1. SiH₂I₂/NiSi(010) adsorption system, bare substrate, Pnma axes with b < a and b < c, coverage 0.89 × 10¹⁴ cm⁻², molecular state: rev-vdW-DF2 (remark: may include a relaxation of the slab itself; partly dissociated, with a bond stretched by over 18%; the thin slab distorts; the surface is metastable, as it has a lower form; at best metastable, as a reacted form is lower in r2SCAN+rVV10) shortest interfacial I-Si bond, adsorbate I to substrate Si 2.64 Å
2. I2 adsorbed on RhSi(011) (MnP type, b < a < c setting) with Si termination: rev-vdW-DF2 (remark: some starts fell apart, so it may be short-lived) nearest-neighbour I_ads–Si_surf distance 2.58 Å, nearest-neighbour I_ads–Rh_surf distance 3.01 Å, adsorbate I–I bond length 3.00 Å